Computed values

| Formula | System | Functional | Result |
|---|---|---|---|
| pair of neutral Kr and I atoms in vacuum | lowest electronic state found, spin-unrestricted | scalar-relativistic r2SCAN | S² expectation value at an internuclear distance of 0.7 Å 0.75; S² expectation value at an internuclear distance of 0.8 Å 0.75; S² expectation value at an internuclear distance of 0.9 Å 0.75; S² expectation value at an internuclear distance of 1 Å 0.75; S² expectation value at an internuclear distance of 1.1 Å 0.75; S² expectation value at an internuclear distance of 1.2 Å 0.75 |
| pair of neutral Be and Ca atoms in vacuum | lowest electronic state found, spin-unrestricted | scalar-relativistic r2SCAN | S² expectation value at an internuclear distance of 1.3 Å 2.13; S² expectation value at an internuclear distance of 1.4 Å 2.18; S² expectation value at an internuclear distance of 1.5 Å 2.21; S² expectation value at an internuclear distance of 1.6 Å 2.20; S² expectation value at an internuclear distance of 1.8 Å 2.15; S² expectation value at an internuclear distance of 2 Å 2.12 |
| pair of neutral Mo and Cs atoms in vacuum | lowest electronic state found, spin-unrestricted | scalar-relativistic r2SCAN | S² expectation value at an internuclear distance of 0.35 Å 0.75; S² expectation value at an internuclear distance of 0.4 Å 3.76; S² expectation value at an internuclear distance of 0.45 Å 3.76; S² expectation value at an internuclear distance of 0.5 Å 3.76; S² expectation value at an internuclear distance of 0.6 Å 0.75; S² expectation value at an internuclear distance of 0.7 Å 3.79 |
| an isolated pair of neutral K and Cu atoms | lowest electronic state found, spin-unrestricted | scalar-relativistic r2SCAN | S² expectation value at an internuclear distance of 0.2 Å 2.01; S² expectation value at an internuclear distance of 0.25 Å 0.00; S² expectation value at an internuclear distance of 0.3 Å 0.00; S² expectation value at an internuclear distance of 0.35 Å 0.00; S² expectation value at an internuclear distance of 0.4 Å 2.01; S² expectation value at an internuclear distance of 0.45 Å 2.02 |